First-principles data

K5Cl3Br2 (C2/m, No. 12)
functional: r²SCAN
lattice parameter along the a axis: 15.04 Å
length of lattice vector b: 4.539 Å
cell length c: 11.12 Å
density: 2.321 g/cm³
average nearest-neighbor distance ⟨dNN⟩: 3.177 Å
angle between the a and c axes of the conventional cell: 119.5 deg